Ba2Au6Tl5Pb (space group Pm) | AM05 | electronic density of states near the Fermi level (within about 0.4 eV) 0.366 states/eV per atom
IrGa2O6 (space group Pnnm), uniaxial strain ε = +1% along [100] | DFT-PBEsol | electronic density of states near the Fermi level (within about 0.4 eV) 0.495 states/eV per atom | elastic strain energy 0.173 meV/atom | σ_uniaxial (tensile > 0) 0.814 GPa